yttrium monosilicide (YSi) (P21/m); DFT (r2SCAN); density of states within about 0.4 eV of the Fermi level 0.499 states/eV per atom; highest zone-centre vibration of the computed cell 338.0 cm⁻¹